Calculated properties

Li$_2$PdAg [I4/mmm] / PBE / density: 6.43 g cm⁻³ / energy relative to competing phases: -14 meV per atom / atomisation energy per atom: 2.71 eV atom⁻¹ / N(E$_F$): 0.24 per eV per atom